Q: What does r²SCAN give for a neutral Cd-on-Sb antisite in CdSbSe2I (space group C2/m) (30-atom cell)?
A: The average outward breathing displacement of the defect's nearest neighbours is 0.004 Å and the maximum atomic displacement in the host lattice is 0.295 Å.

Q: What does PBEsol+SOC give for an Au dopant on a Mg site (Au_Mg) in MgO (magnesium oxide) (1 in 16)?
A: The calculated widest band gap in the vicinity of the Fermi level is 1.488 eV and the calculated HOMO-LUMO gap is 0.455 eV.
When undoped MgO (rock-salt, Fm-3m) is measured, the band gap is 7.8 eV (approximate).

Task: estimate the rev-vdW-DF2 result for TiPtSeSTe2 (space group P1) (remark: doubtful: it relaxed to a cell whose proportions differ from the given one's by over 8%).
Answer: electronic density of states near the Fermi level (within about 0.4 eV) 0.299 states/eV per atom and alloy formation enthalpy from the Cm parent compounds TiPtSe2Te2 and TiPtS2Te2 -0.482 meV per atom

Task: estimate the r²SCAN+rVV10 result for the (001) surface of barite-type KBF4 (10.5 Å film).
Answer: electron affinity 0.57 eV